At the r²SCAN level, an isolated Cu solute atom in Hf2Ag (No. 139) (remark: it replaces Ag; with a chemical potential of -0.32 eV for the replaced atom) shows a heat of solution with respect to the pure elemental solute of -0.26 eV.
According to HSE, fluorine at the selenium position in ordered CaSe0.2S0.8 (No. 12) has a (1+/0) defect level above the top of the valence band of 3.18 eV and a (1+/0) defect level below the bottom of the conduction band of 0.05 eV.